First-principles data

| compound | space group | method | net magnetization [μB per atom] |
|---|---|---|---|
| CaThV₂O₈ | I4̄ | r2SCAN+U | 0.0 |
| Li₅Al₁₀Nb₃V₂N₂₀ | P2₁ | DFT-r2SCAN | 0.0 |